WF6 adsorbed on a full inhibitor layer of bis(dimethylamino)dimethylsilane (bound by SiMe2(NMe2)2 → SiC4H12N* + C2H6N*; 1.3 per nm²) on bare tungsten(110) (10 Pa gas pressure, 1.48 nm² cell) was studied in transition-state theory on rev-vdW-DF2//r2SCAN+rVV10 (remark: not checked against measurements; the inhibitors move aside, over an unknown barrier; with estimated vibrations), where its lg θ<sub>eq</sub> for molecular adsorption at 400 °C, with no reactions considered equals -10.1.
Within RPBE//r2SCAN+rVV10, the reaction O-H* + Ru(acac)2(CO)2 → O-Ru(acac)(CO)2* + Hacac (Ru(acac)2(CO)2 = bis(acetylacetonato)dicarbonylruthenium) on TiN(111) capped by 1 ML O in the next-layer N positions, with one in three O bearing H (supercell area of 1.62 nm²) (remark: r2SCAN+rVV10 missed its lab check on barriers; from a constrained structure, not a true saddle; its electronic state is in doubt) is found to have an activation barrier relative to the adsorbed state of 0.18 eV and a TS energy relative to separated reactants of 1.27 eV.
HfCl4 adsorbed on a full inhibitor layer of p-toluidine (bound by toluidine + OH* → C7H8N* + H2O; 4.2 per nm²), less one molecule per cell, on OH-terminated amorphous HfO<sub>2</sub> (6.7 OH nm⁻²) (supercell area of 1.19 nm²) was studied in r2SCAN+rVV10 (remark: it binds more strongly between the inhibitors; one patch of a glass that a learned potential made), where its nearest-neighbor distance from the molecule's Cl to surface Hf equals 2.67 Å, its nearest-neighbor distance from the molecule's Hf to inhibitor N equals 2.23 Å, its nearest-neighbor distance from the molecule's Hf to surface O equals 2.08 Å, its height of the precursor's Hf relative to the undisturbed layer's topmost non-H atom equals -3.6 Å and its Bader charge of the adsorbate equals -0.27 e.
TiBr4 adsorbed on a full inhibitor layer of butanethiol (bound by BuSH → C4H9S* + ½ H2; 5.7 per nm²), less one molecule per cell, on bare ruthenium(0001) (supercell area of 1.57 nm²) was studied in r2SCAN+rVV10 (remark: not checked against measurements; it binds more strongly between the inhibitors; the adsorbed precursor is ionized, so this holds only at about one per cell), where its adsorption energy of the intact molecule, negative when bound equals -1.10 eV.
Within r2SCAN+rVV10, the reaction O-H* + Hf(NMe2)4 → O-Hf(NMe2)3* + HNMe2 (Hf(NMe2)4 = tetrakis(dimethylamido)hafnium) at a full inhibitor layer of (dimethylamino)dimethyl(octyl)silane (bound by SiMe2(nOct)(NMe2) + H* → SiC10H23* + C2H7N; 2.8 per nm²), less one molecule per cell, on amorphous SiO2 with 4.1 OH per nm² (1.45 nm² cell) (remark: not checked against measurements; one patch of a glass that a learned potential made; the reference layer relaxed to a lower form; the slab has a lower form) is found to have a TS energy relative to separated reactants of -0.22 eV, an activation barrier relative to the adsorbed state of 0.64 eV, a ΔE<sub>rxn</sub> (separated reactants → adsorbed products) of -1.38 eV and an energy of the separated products relative to the separated reactants of -0.87 eV.
Within transition-state theory on r2SCAN+rVV10, the reaction Ru(EtCp)(dmpd) → Ru(dmpd)* + EtCp* (Ru(EtCp)(dmpd) = (2,4-dimethylpentadienyl)(ethylcyclopentadienyl)ruthenium) at a full inhibitor layer of aniline (bound by aniline → C6H6N* + ½ H2; 5.4 per nm²) on bare Cu(111) (1.48 nm² cell, gas at 10 Pa) (remark: not checked against measurements; a surface atom is drawn up, over an unknown barrier; from a constrained structure, not a true saddle; with estimated vibrations) is found to have a k<sub>B</sub> T² d ln k/dT for the reaction from the adsorbed state at 250 °C of 3.35 eV, a log10 of the first-order pre-exponential factor for reaction of the adsorbed species in s⁻¹ at 250 °C of 13.6, a log10 of the rate constant from the adsorbed state in s⁻¹ at 250 °C of -18.6 and a log10 of the reactive uptake coefficient at 250 °C of -33.6.